First-principles data

ωB97X-D3(BJ) predicts that gaseous Pt(cod) (name: (1,5-cyclooctadiene)platinum) has a Hirshfeld charge q(Pt) of 0.06 e and a Hirshfeld charge on the 1,5-cyclooctadiene ligand of -0.06 e.
RPBE on r²SCAN+rVV10 geometries predicts that a hexagonal wurtzite Al$_{0.67}$Sc$_{0.33}$N(0001) slab between the Ti-terminated (111) surfaces of two TiN electrodes shorted together (ferroelectric: 8 cation layers, single domain, ordering: zigzag minority-cation chains, electrodes: rock-salt TiN strained to the ferroelectric, interfaces: abrupt) (remark: the same calculation in r2SCAN+rVV10 missed its lab check; the electrode is strained by up to 5.6%; includes any change in the interface's bonding) has a change in electron barrier height on polarisation reversal (pointing away from the electrode minus towards it) of -0.98 eV.
r²SCAN+rVV10 predicts that one O atom + pristine monolayer graphene (free-standing) (remark: barely checked against measurements) has an adsorption energy at the most favorable site (isolated-atom reference, positive if exothermic) of 1.79 eV and an energy relative to ½ O2 (at its deepest site) of 1.01 eV.
optB88-vdW//rev-vdW-DF2 gives SiCl2CH3(ads) → SiClCH3(ads) + Cl(ads) on the Co(0001) surface (remark: the same calculation in rev-vdW-DF2 missed its lab check) an energy barrier for the surface reaction from the adsorbed initial state of 0.06 eV.
CCSD(T)//PBE0-D3(BJ) predicts that the gas-phase reaction GeMe3(NMe2) → GeHMe3 + MeN=CH2 (remark: not checked against measurements) has a heat of reaction at 298 K (ΔH, negative if exothermic) of 103.4 kJ mol⁻¹.
r²SCAN+rVV10 predicts that Ti-doped m-Hf$_{0.5}$Zr$_{0.5}$O$_2$ (P21/c), 6.25 cat% Ti (coherent with the (001) plane of the polar phase at 0% biaxial strain, in its own most stable orientation, one SQS supercell (Hf$_{15}$Zr$_{15}$Ti$_2$O$_{64}$)) (remark: not checked against measurements) has a shortest lattice parameter of the pseudocubic cell of 5.019 Å, an intermediate pseudocubic lattice parameter of 5.242 Å and a largest pseudocubic lattice parameter of 5.243 Å.
r²SCAN+rVV10 gives a pseudomorphic Ru film on Mo(100) (coverage of 1 monolayer) (remark: the slab's magnetism may be an artefact) a work function Φ of 4.43 eV, a d$_{min}$(first layer–Mo_sub) of 2.53 Å, a mean Bader charge per first-layer atom of -0.62 e, a size of the outermost atomic layer's Hirshfeld spin moment, per atom of 0.00 Bohr magnetons and a first moment of the top layer's d-projected DOS relative to E$_F$ of -1.56 eV.
HSE06 on r²SCAN+rVV10 geometries predicts that h-BN-like Al$_{0.67}$Sc$_{0.33}$N with 12.5% B substitution on the cation sublattice, layers constrained to be planar (cell and ions relaxed to zero stress, single Al$_{26}$Sc$_{16}$B$_6$N$_{48}$ SQS cell) (remark: not checked against measurements) has a VBM relative to wurtzite, aligned at the anions of 0.71 eV and a CBM relative to wurtzite CBM (aligned at the anions) of 0.07 eV.